Calculated properties

Q: What does MACE-MPA-0 (machine-learned potential) give for CaGe2NiSi (#107)?
A: The second-order elastic constant C44 is 37.38 GPa, the VRH Poisson's ratio is 0.317, the longitudinal wave speed cL in a polycrystal is 4.951 km/s, the vt (polycrystal) is 2.563 km/s and the Debye temperature from elastic constants is 326.2 K.

Task: estimate the PET-MAD-S 1.6 (machine-learned potential) result for Nb3Sn2V4 (#164).
Answer: second-order elastic constant C44 39.97 GPa, VRH Poisson's ratio 0.332, longitudinal wave speed cL in a polycrystal 5.156 km/s, vt (polycrystal) 2.583 km/s and Debye temperature from elastic constants 338.9 K

Q: What does PBEsol give for CrKO6Os (#149) (remark: not the ground state; doubtful)?
A: The second-order elastic constant C44 is 13.37 GPa, the VRH Poisson's ratio is 0.317, the longitudinal wave speed cL in a polycrystal is 4.260 km/s, the vt (polycrystal) is 2.207 km/s and the Debye temperature from elastic constants is 301.4 K.

Task: estimate the MACE-MPA-0 (machine-learned potential) result for MgTi2Pt2 (P4/mbm).
Answer: second-order elastic constant C44 53.29 GPa, VRH Poisson's ratio 0.375, longitudinal wave speed cL in a polycrystal 4.413 km/s, vt (polycrystal) 1.974 km/s and Debye temperature from elastic constants 256.9 K

Q: What does PET-OMat-S (machine-learned potential) give for Cu2NiRh (#166)?
A: The second-order elastic constant C44 is 61.70 GPa, the VRH Poisson's ratio is 0.315, the longitudinal wave speed cL in a polycrystal is 5.343 km/s, the vt (polycrystal) is 2.775 km/s and the Debye temperature from elastic constants is 400.7 K.

Q: What does PET-OMat-S (machine-learned potential) give for ordered CoGa0.8Al0.2 (#123)?
A: The second-order elastic constant C44 is 108.6 GPa, the VRH Poisson's ratio is 0.329, the longitudinal wave speed cL in a polycrystal is 5.570 km/s, the vt (polycrystal) is 2.810 km/s and the Debye temperature from elastic constants is 410.9 K.

Q: What does PET-OMat-S (machine-learned potential) give for Ti2Ir (I4/mmm)?
A: The second-order elastic constant C44 is 119.6 GPa, the VRH Poisson's ratio is 0.282, the longitudinal wave speed cL in a polycrystal is 5.311 km/s, the vt (polycrystal) is 2.928 km/s and the Debye temperature from elastic constants is 389.9 K.

Task: estimate the PET-MAD-S 1.6+D3(BJ) (machine-learned potential) result for ILaPt (#164) (remark: doubtful: it relaxed to a cell whose proportions differ from the given one's by over 8%).
Answer: second-order elastic constant C44 9.59 GPa and VRH Poisson's ratio 0.386